Calculations on Bi on Ge's site next to S on Ge's site in diamond-cubic Ge [Fd-3m] (at the measured lattice, charge -1, Cs symmetry) with RPBE yield a ⟨d(S–Ge)⟩ (defect S, 2 neighbors, 64-site cell, 1 k-point) of 2.303 Å.